{"formula": "Pd (001)/LiTaO3 (11−20) (lithium niobate type)", "xc": "r2SCAN+rVV10 with HSE06 band edges", "n-type Schottky barrier [eV]": 1.99}
{"formula": "a-Si0.6Zn0.4O1.6/1L WSe2 interface", "xc": "r2SCAN with hybrid band edges", "remark": "a learned potential made the glass; this method failed its lab check", "conduction-band offset ΔEc (Si0.6Zn0.4O1.6 relative to WSe2) [eV]": 1.449}
{"formula": "P-3m1 Sb2Te(0001) on P21/c Bi2O3(010)", "xc": "r2SCAN+rVV10 with HSE06 band edges", "remark": "this method failed a lab check: a barrier's change between two metals on one substrate", "n-type Schottky barrier [eV]": 0.58}
{"formula": "hexagonal CaAgAs (10-10) covered by cubic Nb3Sn (111)", "xc": "r2SCAN+rVV10 with HSE06 band edges", "remark": "this method failed a lab check: a barrier's change between two metals on one substrate", "n-type Schottky barrier [eV]": -0.04, "p-type Schottky barrier [eV]": 0.10}
{"formula": "monolayer PbI2 on TaS2", "xc": "r2SCAN+rVV10 with HSE06 band edges", "remark": "this method failed a lab check: a barrier's change between two contacts, against spectra", "n-type Schottky barrier [eV]": 1.658}
{"formula": "tetragonal Pb2ZrTiO6 (110) [perovskite (100)] covered by bcc Ta (110)", "xc": "r2SCAN+rVV10 with HSE06 band edges", "remark": "this method failed a lab check: a barrier's change between two metals on one substrate", "n-type Schottky barrier [eV]": 0.03, "p-type Schottky barrier [eV]": 3.09}
{"formula": "PdTe2/1L PbI2 contact", "xc": "r2SCAN+rVV10 with HSE06 band edges", "remark": "this method failed a lab check: a barrier's change between two contacts, against spectra", "n-type Schottky barrier [eV]": 0.389}
{"formula": "Fddd TiGe2(001) on Pbca PdSe2(001)", "xc": "r2SCAN+rVV10 with HSE06 band edges", "remark": "this method failed a lab check: a barrier's change between two metals on one substrate", "n-type Schottky barrier [eV]": 0.31}
{"formula": "Ti on InAlAs2(001)", "xc": "r2SCAN with HSE06 band edges", "remark": "this method failed a lab check: a barrier's change between two contacts on one III–V crystal; this method failed a lab check: a barrier's change between two nitrides or other such compounds on Si or Ge", "n-type Schottky barrier [eV]": 0.58, "p-type Schottky barrier [eV]": 0.78}
{"formula": "matlockite-type PbBrF (001) covered by orthorhombic Cu3Sn (001)", "xc": "r2SCAN+rVV10 with HSE06 band edges", "remark": "this method failed a lab check: a barrier's change between two metals on one substrate", "n-type Schottky barrier [eV]": 0.62}
{"formula": "cubic PbSe (111) covered by rhombohedral Bi (0001)", "xc": "r2SCAN+rVV10 with HSE06 band edges", "remark": "this method failed a lab check: a barrier's change between two metals on one substrate", "n-type Schottky barrier [eV]": -0.07}
{"formula": "orthorhombic ZnSb (010) covered by cubic HfN (100)", "xc": "r2SCAN+rVV10 with HSE06 band edges", "remark": "this method failed a lab check: a barrier's change between two metals on one substrate", "n-type Schottky barrier [eV]": 0.65, "p-type Schottky barrier [eV]": -0.07}